Calculated properties

ZnAuNiNb [P4mm]
functional: DFT (r2SCAN)
zinc 3d occupation number per atom: 10
EF-referenced center of mass of the occupied Zn 3d partial DOS: -7.66 eV

YMnAlO5 [Pbam]
functional: r2SCAN+U
volume per atom: 10.5 Å^3/atom

Ru2Ba2Si2C [C2/m]
functional: DFT (r2SCAN)
ΔHf: -0.50 eV/atom

TiSc5As6 [C2/m]
functional: DFT (r2SCAN)
Drude plasma energy ħΩ_p: 3.13 eV
vF,rms: 5.54 ×10⁵ m/s
figure of merit ρ0λ: 28.5 ×10⁻¹⁶ Ω m²
minimum unscreened plasma frequency: 3.00 eV
maximum plasma energy ħω_p: 3.25 eV
resistivity scaling figure of merit ρλ for the best axis: 26.2 ×10⁻¹⁶ Ω m²

CsRb4KBi2 [P-6m2]
functional: r2SCAN+rVV10
volume per atom: 50.6 Å^3/atom

IrPaPO [P4/nmm]
functional: DFT (r2SCAN)
volume per atom: 14.9 Å^3/atom

UPb2Tl2Se6 [C2/m]
functional: r2SCAN+rVV10
principal EFG component Vzz at the Tl site: -4.18 ×10²¹ V/m²
ηQ(Tl): 0.40
principal EFG component Vzz at the Pb site: -3.13 ×10²¹ V/m²
ηQ(Pb): 0.57
principal EFG component Vzz at the U site: 3.99 ×10²¹ V/m²
ηQ(U): 0.14

MgY2Se4 [Pnma]
functional: r2SCAN+rVV10
DOS effective mass md* of the conduction band: 1.0 mₑ
effective conduction band density of states (300 K): 2.5e+19 cm^-3
ΔE to next CB: 0.00 eV
mh*: 0.61 mₑ
valence band DOS mass: 0.67 mₑ
hole effective density of states (Nv) at 300 K: 1.4e+19 cm^-3

Zn7Ni4Y3 [C2/m]
functional: DFT (r2SCAN)
R(450 nm): 60 %
R(550 nm): 59 %
R(633 nm): 61 %
R(650 nm): 62 %

Rh5TaSc2B2 [P4/mbm]
functional: DFT (r2SCAN)
Sc-3d N(EF) per eV per Sc atom: 0.24
Ta-5d N(EF) per eV per Ta atom: 0.30
Rh-4d N(EF) per eV per Rh atom: 0.32
B-2p N(EF) per eV per B atom: 0.15

PdBaNaH3 [P63/mmc]
functional: DFT (r2SCAN)
volume per atom: 16.1 Å^3/atom

Pd6Ba2As3 [P-62m]
functional: DFT (r2SCAN)
ΔHf: -0.72 eV/atom